Calculated properties

r2SCAN gives an isolated Ga solute atom in ThCr2Si2-type SrCo₂Si₂ (I4/mmm) (remark: it replaces Si; with a chemical potential of -1.01 eV for the replaced atom) an enthalpy of dissolution of the solute from its elemental form of -0.37 eV. r2SCAN predicts that an isolated Si solute atom in Ta₃Al₂C (P4₁32) (remark: it replaces Al; with a chemical potential of -0.42 eV for the replaced atom) has an enthalpy of dissolution of the solute from its elemental form of -0.01 eV. r2SCAN predicts that an isolated Mn solute atom in SrNi₄Sn₂ (I4/mcm) (remark: it replaces Ni; with a chemical potential of 0.0 eV for the replaced atom) has an enthalpy of dissolution of the solute from its elemental form of 0.01 eV. r2SCAN predicts that an isolated Ga solute atom in CaZnGe (P6₃/mmc) (remark: it replaces Ge; with a chemical potential of -1.14 eV for the replaced atom) has an enthalpy of dissolution of the solute from its elemental form of -0.60 eV.